First-principles data

gas-phase dissociative ionization e⁻ + SiH2(OMe)2 → SiH(OMe)2⁺ + H + 2 e⁻ | B2GP-PLYP-D3(BJ)//ωB97X-D3(BJ) (remark: not checked against measurements) | thermochemical threshold energy at 0 K: 10.20 eV
amorphous InGaZnO₄ with a low mass density of 4.75 g cm⁻³, In atom (neighbours O at 2.13, 2.15, 2.24 and 2.26 Å; H at 1.86 Å; nearest metal Zn at 3.11 Å; 1.86 Å from the defect) at interstitial H (charge -1; as H on metal; nearest metals In at 1.9 Å, Zn at 1.9 Å, In at 2.3 Å, Ga at 3.1 Å and In at 3.3 Å) | r²SCAN ΔSCF (remark: not checked against measurements; a learned potential made the glass; usually not the lowest form at this charge; includes a lasting rearrangement of the glass; without the cell's charged background, about 0.2 eV higher per unit of positive charge) | core-level In 3d binding-energy shift (relative to its element's mean in the defect-free film): 0.47 eV